a-InGaZnO<sub>4</sub> at a low density of 5.53 g/cm³, Zn atom (bonded to 4 O at 1.86 to 2.23 Å), defect-free, quenched sample 5 / LAK on r2SCAN geometries (remark: such values missed their lab check; a learned potential made the glass) / C_Q(⁶⁷Zn) 31.1 MHz